First-principles data

We ran r2SCAN with HSE06 band edges on the point defect Ho_{Cd} in CdPtGeO₅ (C2/c) (remark: further charges may be stable; 4f levels left out) and found that its transition level above valence band (+1/0) is 1.75 eV and its transition level below conduction band (+1/0) is 0.61 eV.
When the point defect F_{O} in pyrophyllite dehydroxylate (Al₂Si₄O₁₁) (1a position with (x, y, z) = (0, 0, 0)) is calculated with r2SCAN+rVV10 with HSE06 band edges (remark: further charges may be stable), the transition level above valence band (+1/-1) is 4.85 eV and the transition level below conduction band (+1/-1) is 1.27 eV.
When the point defect O_{Cl} in Tb₂SiCl₂ (P3̄m1) is calculated with hybrid DFT (HSE06) (remark: 4f levels left out), the transition level above valence band (0/-1) is 0.03 eV and the transition level below conduction band (0/-1) is 0.16 eV.
When the point defect N_{O} in spodumene (LiAlSi₂O₆) (Wyckoff position 8f (0.11, 0.42, 0.14)) is calculated with r2SCAN with HSE06 band edges (remark: further charges may be stable), the transition level above valence band (0/-1) is 2.83 eV and the transition level below conduction band (0/-1) is 4.71 eV.
When the point defect Cl_{O} in zircon-type lutetium orthovanadate (I4₁/amd) is calculated with r2SCAN with HSE06 band edges (remark: further charges may be stable), the transition level above valence band (+1/0) is 3.29 eV and the transition level below conduction band (+1/0) is 1.19 eV.
We ran r2SCAN with HSE06 band edges on the point defect Znᵢ in MgZn₂N₂ (P3̄m1) (remark: further charges may be stable) and found that its transition level above valence band (+2/+1) is 1.44 eV, its transition level below conduction band (+2/+1) is 0.01 eV, its transition level above valence band (+1/0) is 1.45 eV and its transition level below conduction band (+1/0) is 0.00 eV.
When Ba on Hf's site next to W on Hf's site in monoclinic HfO2 (P21/c) is calculated with hybrid DFT (HSE06) (remark: the host may rearrange around Ba_Hf–W_Hf(+2); the host may rearrange around Ba_Hf–W_Hf(+3)), the transition level above valence band (+3/+2) is 0.33 eV and the transition level below conduction band (+3/+2) is 5.36 eV.
When the point defect N_{O} in takedaite (tricalcium diborate) is calculated with hybrid DFT (HSE06), the transition level above valence band (+2/+1) is 0.45 eV, the transition level below conduction band (+2/+1) is 6.31 eV, the transition level above valence band (+1/0) is 0.87 eV, the transition level below conduction band (+1/0) is 5.89 eV, the transition level above valence band (0/-1) is 2.77 eV and the transition level below conduction band (0/-1) is 3.98 eV.
We ran r2SCAN+rVV10 with HSE06 band edges on the point defect Ge_{Hg} in ordered HgGe₀.₅Si₀.₅As₂ (I4̄) (2a position with (x, y, z) = (0, 0, 0)) (remark: further charges may be stable) and found that its transition level above valence band (+2/+1) is 0.09 eV, its transition level below conduction band (+2/+1) is 0.01 eV, its transition level above valence band (+1/0) is 0.09 eV and its transition level below conduction band (+1/0) is 0.00 eV.
We ran DD-RSH-CAM on the point defect Li_{Cd} in ordered Mg₀.₈Cd₀.₂S (I4̄m2) and found that its transition level above valence band (+1/-1) is 1.44 eV and its transition level below conduction band (+1/-1) is 3.29 eV.
We ran hybrid DFT (HSE06) on the point defect F_{O} in Sc₂In₄O₉ (P3̄c1) (12g site at (0.04, 0.36, 0.92)) and found that its transition level above valence band (+1/0) is 3.99 eV and its transition level below conduction band (+1/0) is 0.02 eV.
When the point defect V_{Zn} in ordered Cd₀.₂Zn₀.₈Se (R3m) (3a position with (x, y, z) = (0, 0, 0.4)) is calculated with hybrid DFT (HSE06) (remark: further charges may be stable), the transition level above valence band (+2/0) is 0.11 eV, the transition level below conduction band (+2/0) is 1.80 eV, the transition level above valence band (0/-2) is 0.49 eV and the transition level below conduction band (0/-2) is 1.41 eV.